| formula | space group | system | method | result |
|---|---|---|---|---|
| manganese gallium nitride | Pm-3m, cubic | - | DFT-r2SCAN | net magnetization μ₀M with unconstrained spin directions 0.00 T; E_FM − E_min (minimum over collinear and non-collinear orders) 182 meV per magnetic atom |
| double perovskite Ba2YSbO6 | Fm-3m, cubic | - | DFT-r2SCAN | electron DOS mass 0.43 m_e; m*_DOS,h 7.19 m_e; smallest splitting between the lowest and next conduction bands near the conduction band minimum 0.48 eV; lightest principal electron mass 0.44 m_e; m*_e along the heaviest axis 0.44 m_e; magnitude of the exchange splitting of the conduction band edge 0.00 eV |
| HgCd4S5 | R3m, rhombohedral | - | DD-RSH-CAM with spin-orbit coupling | computed excess of the smallest direct bandgap over the fundamental bandgap at the DD-RSH-CAM level 0.00 eV |
| Ag2MgSnTe4 | I-4, tetragonal | - | DFT-r2SCAN | mass per unit volume 5.36 g/cc; formation energy ΔE_cp relative to the most competing phases -1 meV/atom; cohesion energy 2.86 eV atom⁻¹ |
| sodium sulfocyanate | Pnma, orthorhombic | - | the study of doping limits (r2SCAN, against HSE06's band edges) | n-type doping limit below the conduction band minimum 2.19 eV; p-type pinning level E_pin − E_VBM 1.16 eV |
| GdCuIn | P-62m, hexagonal | - | DFT-r2SCAN | incompressibility 80 GPa |
| BaMgO2 | P3_121, trigonal | interstitial Mg (Mg_i) | the study of a defect (r2SCAN, against HSE06's band edges) | E_f(defect) at E_F = (E_V + E_C)/2 for the most favorable chemical potentials -0.48 eV; ΔE_f of the interstitial (E_F at mid-gap, μ of the pure element) -0.97 eV |
| BaPt5(10-10) slab | P6/mmm, hexagonal | - | DFT-r2SCAN | E_ad of H using r²SCAN -0.73 eV; ΔE_ads(CO) at the r²SCAN level -2.523 eV; ΔE(H*) − ΔE(CO*) computed with r2SCAN 1.80 eV |